Formula & Space group & System & Method & Remark & Result \\
\hline
a-HfO₂ (6.7 OH/nm²) & - & reaction O-H* + HfI4 → O-HfI3* + HI at a full inhibitor layer of aniline (bound by aniline + OH* → C6H6N* + H2O; 4.2 per nm²), less one molecule per cell,, 1.19 nm² cell, gas at 10 Pa & transition-state theory on r2SCAN+rVV10 & not checked against measurements; one patch of a glass that a learned potential made; with estimated vibrations & log10 of the prefactor of the reaction from the adsorbed state in s⁻¹ (250 °C) 12.2; log10 of the rate constant of the reaction from the adsorbed state in s⁻¹ (250 °C) 3.8 \\
Al(CH₃)₂Br(a) → Al(CH₃)₂(a) + Br(a) on the Mo(321) facet & - & - & RPBE//rev-vdW-DF2 & the barrier may be too low, as DFT didn't follow the whole path & activation barrier from the adsorbed reactant 0.14 eV; energy of the transition state relative to the gas-phase reactant -1.40 eV \\
amorphous InGaZnO₄ & - & O atom (bonded to 1 Ga and 3 Zn; 2.98 Å from the defect) at an O vacancy (charge +2; the missing O was bonded to 1 In, 1 Ga and 2 Zn; nearest metals Zn at 1.9 Å, Ga at 2.1 Å, Zn at 2.5 Å, In at 3.0 Å and Ga at 3.1 Å) & LAK on r2SCAN geometries & such values missed their lab check; a learned potential made the glass & quadrupole coupling C_Q of ¹⁷O 2.15 MHz \\
reaction cyclo[CCCHCHCH]* → CHCHCHCC* on Ni-terminated δ-Ni2Si(100) (axes b < a < c) & - & - & harmonic transition-state theory on RPBE//rev-vdW-DF2 & - & log10 of the forward rate constant in s⁻¹ (200 °C) -0.7; log10 of the forward rate constant in s⁻¹ (300 °C) 1.7; log10 of the forward rate constant in s⁻¹ (400 °C) 3.4; log10 of the backward rate constant in s⁻¹ (300 °C) 9.1 \\
Zn on Al(100) in pseudomorphic registry & - & - & r2SCAN+rVV10 & - & biaxial misfit strain (positive if stretched) (against fcc (100) at the same volume per atom) 3.7 % \\
H-passivated Si(100)-2×1 with each dimer atom bonded to one H & - & reaction Si-H* + HfCp2Me2 → Si-Me* + HfH(C5H5)2Me (HfCp2Me2 = bis(cyclopentadienyl)dimethylhafnium), 1.18 nm² cell & rev-vdW-DF2//r2SCAN+rVV10 & r2SCAN+rVV10 missed its lab check on barriers & activation barrier (from the adsorbed state) 1.04 eV; transition-state energy (relative to the separated reactants) 0.53 eV \\
isolated neutral Ag–Bi atom pair & - & lowest electronic state found, positive if the Bi end is positive & scalar-relativistic r2SCAN & - & dipole moment (0.9 Å apart) 1.90 D; dipole moment (1 Å apart) 2.20 D; dipole moment (1.1 Å apart) 1.20 D; dipole moment (1.2 Å apart) -0.62 D; dipole moment (1.3 Å apart) 0.43 D; dipole moment (1.4 Å apart) 0.58 D \\
CH₃C(CH)N adsorbed on the W(110) surface & - & - & rev-vdW-DF2 & this method missed its lab check & formation energy (against CH4(g), NH3(g) and H2(g)) 0.75 eV \\
an extra O atom in amorphous Al60Ti40 & - & in one cell, at the most stable site, with nearby atoms Ti 1.96, Ti 1.96, Ti 1.98, Ti 1.99 Å away, without zero-point energy & RPBE on rescaled r2SCAN geometries & not checked against measurements; a learned potential made the glass & solution energy at the most stable site (per atom, from triplet O2 gas) -4.09 eV \\
fluorine impurity at the CSL Σ5 (310)[001] symmetric tilt boundary in fcc rhodium & - & one solute atom per 0.91 nm² & RPBE & the same calculation in r2SCAN missed its lab check & segregation energy from a substitutional site in bulk Rh (negative if bound) (most stable site) -1.33 eV \\
the gas-phase dissociative electron attachment e⁻ + SiH3(SiMe3) → SiH3⁻ + SiMe3 & - & - & PBE0-D3(BJ)//ωB97X-D3(BJ) & not checked against measurements & thermochemical threshold energy at 0 K 1.93 eV \\
β-Ga₂O₃ & C2/m, No. 12 & H in an interstitial position, charge +1 & GGA-PBEsol & - & distance from H to O (the 2 nearest O) 1.21 Å; distance from H to Ga (the 4 nearest Ga) 2.43 Å \\
bare Cu(111) & - & reaction [C4H9S]* + CoCp2 → C5H5* + [C4H9S]Co(C5H5) (CoCp2 = bis(cyclopentadienyl)cobalt) at a full inhibitor layer of butanethiol (bound by BuSH → C4H9S* + ½ H2; 6.1 per nm²), less one molecule per cell,, 1.48 nm² cell, gas at 10 Pa & transition-state theory on optB88-vdW//r2SCAN+rVV10 & not checked against measurements; a lower path may exist; an inhibitor lifts off the surface, over an unknown barrier; an unconfirmed saddle; with estimated vibrations & log10 of the rate constant of the reaction from the adsorbed state in s⁻¹ (250 °C) -13.8 \\
1,3-dimethylimidazol-2-ylidene adsorbed on hydroxylated anatase TiO2(001), with 4.7 terminal OH per nm² & - & coverage 0.78 per nm², intact & r2SCAN+rVV10 & not checked against measurements; the real surface's reconstruction is left out; at best metastable, as a reacted form is lower in r2SCAN+rVV10 & adsorption energy (negative if bound) -1.53 eV \\
gas-phase reaction SiMe3(NEt2) + HF → SiMe3F + HNEt2 & - & - & ωB97M(2)//PBE0-D3(BJ) & not checked against measurements; the barrier from the reactants' complex may be much higher & activation enthalpy at 298 K (one step, from separated reactants) 14.1 kJ/mol \\
Br-loss channel forming MnBr₂⁻ in DEA to gaseous MnBr₃ & - & - & CCSD(T)//ωB97X-D3(BJ) & not checked against measurements & thermochemical threshold energy at 0 K -0.47 eV \\
amorphous indium gallium zinc oxide with an atomic ratio of In:Ga:Zn = 1:2:1 & - & O atom (neighbours Ga at 1.82 Å (which has 4 O), Zn at 1.93 Å (4 O), In at 2.18 Å (6 O), Zn at 2.37 Å (5 O)), defect-free, quenched sample 3, 1 eV broadening, energy scale calibrated to ZnO's measured peak & r2SCAN with half a core hole & not checked against measurements; a learned potential made the glass & peak cross-section of the O K-edge absorption (1st of 3 peaks) 0.84 Mb; peak cross-section of the O K-edge absorption (2nd of 3 peaks) 1.12 Mb; peak cross-section of the O K-edge absorption (3rd of 3 peaks) 0.44 Mb \\
3C-SiC & F4̄3m, No. 216 & Be replacing Si, charge -1, 1 unpaired electron, no free-carrier scattering, 1e20 defects/cm³ & PBEsol (partly with r2SCAN force constants) + T-matrix and Boltzmann transport & the same calculation in r2SCAN missed its lab check on dopants that give free carriers; the defect's scattering is probably a little low; leaves out scattering by the defect's spin or reorientation; may not be converged in the phonon mesh; from a small supercell, whose images affect the defect strongly; sensitive to a small gap between the defect's levels & lattice thermal conductivity at 300 K (free paths limited by boundaries to 20 nm) 31.2 W/(m K); lattice thermal conductivity at 300 K (free paths limited by boundaries to 100 nm) 74.5 W/(m K); lattice thermal conductivity at 300 K (free paths limited by boundaries to 1000 nm) 146 W/(m K) \\
adsorbate-free Al(111) & - & Cl atom (in Cl3Mo; bonded to Mo, and to Al of the surface; one of 3 alike) of the adsorbed product of the step MoCl4* → MoCl3* + Cl* (earlier: MoCl5 dissociates at its bond to Cl), coverage 0.91 per nm² & r2SCAN on r2SCAN+rVV10 geometries & the product may have lower forms & Bader charge of Cl (ground state) -0.76 e; Bader charge of Cl (with the core hole, counting its charge) -0.10 e; adsorbate's gain of Bader electrons with the core hole (which overstates the charge transfer) 0.68; range of the initial-state Cl 2p3/2 shifts over the like atoms (highest less lowest) 0.15 eV \\
SiH₃ adlayer on the Si-terminated NbSi₂(101̄2) surface & - & 1.53 nm² cell & RPBE//rev-vdW-DF2 & not checked against measurements; the surface itself rearranges; at best metastable in rev-vdW-DF2 & mean formation energy per adsorbate (8.5 per nm², against SiH4(g) and H2(g)) 0.22 eV \\
2H-MoSe₂:V (P63/mmc, [V] = 5.0×10²⁰ cm⁻³, 3.12% of Mo sites) & - & bulk layered crystal, periodic array of neutral dopants, at the undoped r2SCAN+rVV10 lattice, no spin-orbit coupling & r2SCAN on r2SCAN+rVV10 geometries & the same calculation in HSE06 missed its lab check & optical effective mass along c (undoped host with as many holes in rigid bands) 1.41 m_e; optical effective mass perpendicular to c (undoped host with as many holes in rigid bands) 0.870 m_e \\
electron-impact ion-pair formation from gas-phase FeH(CO)₂ giving Fe(CO)₂⁺ and H⁻ & - & - & PBE0-D3(BJ)//ωB97X-D3(BJ) & not checked against measurements; a ground state's spin is unsure & thermochemical threshold energy at 0 K 8.21 eV \\
charge-compensated Mg-doped tetragonal Hf₀.₅Zr₀.₅O₂ (P42/nmc) with Mg on 3.12% of cation sites and vacancies on 1.56% of O sites & - & clamped to the polar phase's (111) plane at -1% biaxial strain, in its own lowest orientation, one quasi-random Zr16Hf15MgO63 cell & r²SCAN & not checked against measurements; the tetragonal cell is distorted, and is tetragonal only on average & mean optical permittivity 4.83 \\
α-cristobalite SiO2(101) with 4.9 single silanols per nm² & - & loss peak (mostly the O-H stretch of OH bonded to Si) in the infrared difference spectrum (after less before, reacting groups only, field normal to the surface, 20 cm-1 line width) of the step O-H* + HfCp(NMe2)3 → O-Hf(C5H5)(NMe2)2* + HNMe2, 1.6 nm² cell & r2SCAN+rVV10 & not checked against measurements; the product may have lower forms & infrared intensity lost (per cell, as that of one line of the same height) 7.8 km/mol \\